Calculated properties

* K2IBr (space group P4/mmm): PBE+D3 (remark: doubtful) orientationally averaged effective hole mass (harmonic average) 0.902 m0